First-principles data

interstitial O solute at the (011) twin interface in NiSi with the MnP structure, 1.51 solute atoms per nm² by RPBE (remark: not checked against measurements) -> segregation energy from the same sort of site in bulk NiSi (negative if bound) (most stable site) -0.24 eV